Simulation summary

Pd3In [Pm-3m] was studied in r²SCAN, where its hyperbolic window width ΔE equals 0.00 eV, its CIELAB chroma equals 7, its CIE 1976 lightness (L*) equals 85, its CIELAB a* equals -1, its b* (yellowness/blueness) equals 7 and its minimum plasma frequency over polarization directions equals 5.42 eV.

Ta6GaSn [Pm-3] was studied in r²SCAN, where its total magnetic moment per atom equals 0.00 μ_B/atom.

ZnBeSi2O6 [C222] was studied in r²SCAN, where its crystallographic density D_x equals 3.06 g/cm3 and its cohesive energy equals 5.89 eV per atom.

When HfIrSi (Pnma) is measured, the superconducting temperature is 3.5 K (C37 (Co2Si type)). Within isotropic Eliashberg theory in PBEsol, HfIrSi [Pnma] is found to have an isotropic Eliashberg T_c of 4.2 K.